VFe2Pt9 (space group P4/mmm) by r2SCAN meta-GGA -> electronic DOS in a window of about ±0.4 eV centered on the Fermi energy 0.779 states/eV per atom, spin polarization P close to the Fermi level -8.03 %, largest local magnetic moment (spin contribution) 3.634 Bohr magnetons
PtZn4Co4 (space group Cm) by mBEEF -> electronic DOS in a window of about ±0.4 eV centered on the Fermi energy 0.498 states/eV per atom, spin polarization P close to the Fermi level -37.65 %, largest local magnetic moment (spin contribution) 1.707 Bohr magnetons
Tc2PdPtO8 (space group P-1) by revTPSS -> electronic DOS in a window of about ±0.4 eV centered on the Fermi energy 0.568 states/eV per atom
Pt4PdCu7 (space group P-3m1), Cu-site Mn (Mn_Cu) (site 1 of 4), 14.3% Mn doping by DFT (PBEsol) -> electronic DOS in a window of about ±0.4 eV centered on the Fermi energy 0.576 states/eV per atom, spin polarization P close to the Fermi level 4.31 %, total spin moment per cell 3.892 Bohr magnetons, largest local magnetic moment (spin contribution) 3.417 Bohr magnetons
IrCoCu2Al6 (space group P3m1), Ir-site Pt (Pt_Ir), 1 of 4 replaced by SOGGA -> electronic DOS in a window of about ±0.4 eV centered on the Fermi energy 0.275 states/eV per atom
Ta3Nb4CN6 (space group I4mm), O substituting for N (site 3 of 6), 3.33% O by r²SCAN+SOC -> electronic DOS in a window of about ±0.4 eV centered on the Fermi energy 0.364 states/eV per atom
Zr5Ir3 (space group P6_3/mcm), Ir-site Ni (Ni_Ir), 1 of 12 replaced by DFT (PBEsol) -> electronic DOS in a window of about ±0.4 eV centered on the Fermi energy 0.881 states/eV per atom
Ta2Nb4CN5 (space group C2/m) by DFT (PBEsol) -> electronic DOS in a window of about ±0.4 eV centered on the Fermi energy 0.280 states/eV per atom